{"compound": "clean InAs(111)B-2×2", "system": "reaction Ga(C2H5)3(g) → Ga(C2H5)2* + C2H5* (dissociative adsorption) at two atoms of one trimer (bare As and bare As), 1.92 nm² cell", "method": "r²SCAN+rVV10", "TS distance between the Ga and As atoms that become bonded [Å]": 2.61, "TS distance between the C and As atoms that become bonded [Å]": 2.38, "d(Ga–C) at the TS (bond cleaved) [Å]": 2.32, "ν_i(TS), lower bound [1/cm]": 136}